Computed values

[DD-r²SCANH] VNbIn₂O₈ (space group I4̄): calculated E_gap = 3.88 eV
[HSE06 hybrid DFT] BiSn₃Au₃Sb₂ (space group P1): electronic density of states near the Fermi level (within about 0.4 eV) = 0.354 states/eV per atom
[DFT (PBEsol)] InPd₂Gd₂ (space group P4/mbm): electronic density of states near the Fermi level (within about 0.2 eV) = 0.694 states/eV per atom, spin polarization around the Fermi energy = -4.59 %, largest on-site spin moment = 6.978 μ_B
[DFT (PBEsol)] FeTi₃N(110) (space group Cmcm), 5.7 Å slab: electronic density of states near the Fermi level (within about 0.2 eV) = 0.876 states/eV per atom
[HSE06 hybrid DFT] ZnCr₄V₅ (space group P4/mmm): electronic density of states near the Fermi level (within about 0.2 eV) = 0.576 states/eV per atom
[WC] PbSnAlNaO₆ (space group R3): electron effective mass m* = 0.26 m_e
[r²SCAN+D3(BJ)] VMo2TaS8 (space group Imm2), neutral S vacancy (site 3 of 4), 24-atom cell: average outward movement of the atoms coordinating the defect site = -0.016 Å, maximum host-atom displacement Δr_max = 0.051 Å
[DFT (PBEsol)] Ga₃In₃P₂Sb₄ (space group Cm), point defect Cd_In (site 1 of 3), 1 of 9 replaced: electronic density of states near the Fermi level (within about 0.4 eV) = 0.157 states/eV per atom
[r2SCAN meta-GGA] La3Mn2N5 (space group Immm), (100) surface, 3.6 Å film (remark: not the ground state): largest on-site spin moment = 3.416 μ_B
[HSE06 hybrid DFT] Ca5PdAu4 (space group P4/mmm): calculated E_gap = 0.00 eV
[HSE06 hybrid DFT] Mg₂NaRbP₂ (space group P4mm), neutral point defect Va_Na, 24-atom supercell, elemental reference states (remark: doubtful: it includes the strain energy of another functional's geometry): E_f = 1.87 eV
[MS0] Ta₂NbTi₅C₆ (space group Amm2): electronic density of states near the Fermi level (within about 0.4 eV) = 0.302 states/eV per atom